Calculations on La on Ba's site in BaNdGaO4 (space group P212121) with r²SCAN with HSE06 band edges (remark: further charges may be stable; 4f levels left out) yield a (1+/1-) defect level above the top of the valence band of 4.38 eV and a (1+/1-) defect level below the bottom of the conduction band of 1.10 eV. With HSE, we obtain for hexagonal yttrium indium oxide(213̄0) (space group P6₃cm, no. 185) (terminated by In₀.₅O (out of YInO₃), with half a layer of O, YIn₀.₅O (out of YInO), half a layer of O and YInO₃ beneath, from the bulk band edges) an electron affinity χ of 2.94 eV. Calculations on an antimony-for-tin substitution in Mg₂SnSiAs₄ (space group I4̄, no. 82) with r²SCAN+rVV10 with HSE06 band edges yield a number of singly occupied orbitals in the +1 charge state of 0.00, a number of singly occupied orbitals in the 0 charge state of 1 and a number of singly occupied orbitals in the -1 charge state of 0.00. With r²SCAN, we obtain for Ba₂ZnO₂F₂(105) (space group I4/mmm, no. 139) (terminated by half a layer of O, with BaF beneath, from the bulk band edges) an electron affinity χ of 0.75 eV. Calculations on a magnesium vacancy in Mg₂PN₃ (space group Cmc2₁, no. 36) with r²SCAN with HSE06 band edges (remark: further charges may be stable) yield a number of singly occupied orbitals in the -1 charge state of 1 and a number of singly occupied orbitals in the -2 charge state of 0.00. With r²SCAN+rVV10 with HSE06 band edges, we obtain for a selenium-for-antimony substitution in Ca₅Al₂Sb₆ (space group Pbam, no. 55) (Wyck. 4h, x/a = 0.16, y/b = 0.09, z/c = 0.5) (remark: further charges may be stable) a number of singly occupied orbitals in the +1 charge state of 0.00 and a number of singly occupied orbitals in the 0 charge state of 1. Calculations on the (11-20) surface of MgHgTe2 (space group R3m) (ending in MgHgTe2 over MgHgTe2, from the bulk band edges) with r²SCAN+rVV10 yield an E_vac − E_VBM of 5.39 eV. With r²SCAN with HSE06 band edges, we obtain for a phosphorus-for-sulfur substitution in RbBS₃ (space group P2₁/c, no. 14) (atomic position 4e: 0.43, 0.68, 0.67) a number of singly occupied orbitals in the +1 charge state of 0.00, a number of singly occupied orbitals in the 0 charge state of 1 and a number of singly occupied orbitals in the -1 charge state of 0.00.